Computed values

r²SCAN predicts that tetragonal KSrIr<sub>4</sub>Si<sub>4</sub> (P4/mmm) has a ρ of 8.85 g/cc, a decomposition energy ΔE<sub>d</sub> (compound minus competing phases) of 8 meV/atom, an E<sub>coh</sub> per atom of 5.75 eV atom⁻¹ and a total DOS at the Fermi energy of 0.22 per eV per atom.
PBEsol+DMFT at 600 K gives TcAl₄ZnSe₈ (No. 81) (double counting: following, kelvin: 600) a magnetic-ion share of the DOS at whichever edge of that gap has the smaller share of 45 %.